clean α-Al₂O₃(0001) surface, surface Al atom (bonded to 3 O, and to Cl of the adsorbate; 0.3 Å above the adsorbate-free surface's top heavy atom) beside intact adsorbed BCl3, surface concentration Γ = 0.73 nm⁻²; r2SCAN on r2SCAN+rVV10 geometries (remark: at best metastable, as a reacted form is lower; a bond of the surface opens); ground-state Bader charge of Al: 2.46 e; atoms-in-molecules (AIM) charge on Al with the core vacancy present and its charge counted: 2.87 e